We ran HSE06-D3//r2SCAN+rVV10 on AlMe3 adsorbed on GaN(10-10), with one NH2 on each top Ga and one H on each top N (coverage 1.01 per nm², intact) (remark: not checked against measurements) and found that its adsorption energy with respect to half a free trimethylaluminum dimer is -1.10 eV.
When the aqueous reaction H3FO6Si4 (SMILES F[Si]12O[SiH]3O[SiH](O[SiH](O3)O1)O2) + H3PO4 → H6FO10PSi4 (SMILES O=P(O)(O)O[Si]1(F)O[SiH]2O[SiH](O)O[SiH](O2)O1) (undissociated species, c = 1 mol/L, pure H2O as implicit solvent only) is calculated with r2SCAN-D4/SMD//B3LYP-D4 (remark: checked against only a few measurements), the Δ_rG(25 °C) is -58.6 kJ mol⁻¹.
When a substitutional Ru impurity at the N site in niobium nitride NbN (P-6m2) (Δμ_i ≤ 0 and vacancy E_f ≥ 0 as the only bounds on the rich limits, no limits from other compounds) is calculated with PBEsol on r2SCAN geometries (remark: not checked against measurements; may not be converged with the cell's size), the E_sol(Ru), Nb-rich, μ_Ru = E_bulk(Ru) is 7.44 eV and the E_sol(Ru), N-rich, μ_Ru = E_bulk(Ru) is 10.10 eV.
When an H atom (neighbours Zn at 1.68 Å (which has 4 O), Zn at 1.70 Å (4 O); nearest O at 2.40 and 2.42 Å) at interstitial H (charge 0; as H on metal; nearest metals Zn at 1.7 Å, Zn at 1.7 Å, Zn at 2.6 Å, Zn at 2.7 Å and Zn at 3.0 Å) in amorphous InGaZnO4 (cooled at 270 K/ps) is calculated with DFT-r2SCAN (remark: a learned potential made the glass; this form is never the stable one in HSE06), the s-channel spin population in the atom's projector augmented-wave sphere is 0.135 electrons.
We ran B2GP-PLYP-D3(BJ)//ωB97X-D3(BJ) on the gas-phase dissociation SH(OEt) → S(OEt) + H (remark: not checked against measurements) and found that its dissociation energy at 0 K is 3.14 eV.
When a substitutional Tc impurity at the Mg site in magnesium oxide MgO (Fm-3m) (ground-state structure at each charge state q) is calculated with DFT-HSE06 (remark: the supercell may bias an open shell's anisotropy; not checked against measurements), the minimum principal component of the elastic dipole tensor for q = 0 (positive = expansive) is 2.3 eV, the second-largest principal component of the elastic dipole tensor for charge state 0 (positive if the defect expands the lattice) is 2.3 eV and the elastic dipole tensor, max. principal value (q = 0, > 0 for expansion) is 4.2 eV.
We ran r2SCAN with HSE06 band edges on a substitutional In impurity at the Ga site in zinc-blende GaP (F-43m) (Δμ_i = 0 for all elements, relative to the elemental phases) (remark: not checked against measurements) and found that its formation energy with the Fermi level at midgap is 0.53 eV and its q minimizing the formation energy E_f(q) at E_F = E_g/2 above the VBM is 0.00 e.
We ran DFT-r2SCAN on W on Ce's site in ceria (CeO2) (Fm-3m) and found that its d_NN(W–O) at q = +2 is 1.82 angstrom, its W dopant offset from the lattice site at q = +2 is 0.05 angstrom, its d_NN(W–O) at q = +1 is 1.82 angstrom and its W dopant offset from the lattice site at q = +1 is 0.04 angstrom.